Calculations on a two-dimensional (2D) nanosheet of GeSb2Te4 with hybrid DFT (HSE06) yield a computed max. energy gap near E_F of 1.014 eV and a computed HOMO-LUMO energy gap ΔE_HL of 1.014 eV. With DFT (PBE), we obtain for Ti3VCN (Imm2) a V/N of 13 Å^3/atom. With rev-vdW-DF2, we obtain for a neutral vacant oxygen site (Va_{O}) (site 2 of 2) in HfZrGe2O8 (I-4) (24-atom cell, from the pure elements) (remark: doubtful: it includes the strain energy of another functional's geometry) an energy of formation of 3.9 eV. With DFT-LDA, we obtain for the neutral boron interstitial (B_{i}) in face-centered cubic Ti (27-atom cell, from the pure elements) (remark: doubtful: it includes the strain energy of another functional's geometry) an energy of formation of -0.7 eV.